1. InGa2AlSb4 [Cm]: PET-OMAD-S (machine-learned potential) isotropic shear modulus μ (Hill approximation) 24.87 GPa, VRH Young's modulus 63.53 GPa, Poisson's ratio (Voigt–Reuss–Hill average) 0.277, Vickers hardness HV from an empirical formula 3.755 GPa, longitudinal sound speed in the polycrystalline material 3.903 km/s, transverse elastic wave velocity in the polycrystal 2.166 km/s